Q: What does ωB97X-D3(BJ) give for GeCl$_{4}$ + CH$_{3}$OH → GeCl$_{3}$OCH$_{3}$ + HCl (gas-phase protonolysis)?
A: The Δ$_{r}$S(298 K, 1 bar) is -0.4 J/(mol K) and the ΔZPE of reaction is -9.4 kJ/mol.

Task: estimate the ωB97M-V//ωB97X-D3(BJ) result for the gas-phase reaction Hf(MeCp)2(CH3)2 + SiH3OH → Hf(OSiH3)(MeCp)(CH3)2 + MeCpH (second reactant: a molecular model of a lone silanol, in its smallest model; surface modeled: silica; MeCpH: 1-methylcyclopentadiene) (remark: not checked against measurements; part of the path wasn't followed, so the barrier may be higher).
Answer: enthalpy of activation at 298 K (singlet pathway, from separated reactants) 63.2 kJ/mol

Q: What does r2SCAN give for a Ga atom (bonded to 4 O; 3.15 Å from the defect) at interstitial H (charge +1; as a hydroxyl; nearest metals Zn at 2.5 Å, Zn at 2.5 Å, In at 2.6 Å, Zn at 2.7 Å and Ga at 3.1 Å) in amorphous-phase InGaZnO$_{4}$ (remark: such values missed their lab check; a learned potential made the glass; includes a lasting rearrangement of the glass)?
A: The ⁷¹Ga quadrupolar coupling constant C_Q is 18.2 MHz and the electric field gradient asymmetry parameter is 0.42.

Q: What does scalar-relativistic PBE0 give for the Tc–Sn pair (neutral atoms, isolated) (lowest state found, referenced to the free atoms) (remark: not checked against measurements)?
A: The two-body interaction energy at 0.8 Å separation is 598.3 eV, the two-body interaction energy at 0.9 Å separation is 369.8 eV, the two-body interaction energy at 1 Å separation is 238.2 eV, the two-body interaction energy at 1.1 Å separation is 156.6 eV, the two-body interaction energy at 1.2 Å separation is 103.5 eV and the two-body interaction energy at 1.3 Å separation is 68.41 eV.